r²SCAN+SOC gives Cl2Mg3O6Te2 (space group C2/m) a valence-band spin-splitting energy of 0.00 meV, a valence-band spin-splitting constant of 0.00 eV Å, a SOC-induced conduction-band spin splitting of 0.00 meV and a spin-splitting coefficient α for conduction electrons of 0.00 eV Å.